## Al(CH3)2ClF adsorbed on the Al/Ru-terminated RuAl(110) surface
rev-vdW-DF2 results
remark: an adsorbate has partly split
shortest bond from adsorbate Al to surface Ru: 2.44 Å
shortest bond from adsorbate Al to surface Al: 2.85 Å
shortest bond from adsorbate C to surface Ru: 2.27 Å
shortest bond from adsorbate H to surface Ru: 1.87 Å
shortest bond from adsorbate Cl to surface Ru: 2.53 Å
shortest bond from adsorbate Cl to surface Al: 2.63 Å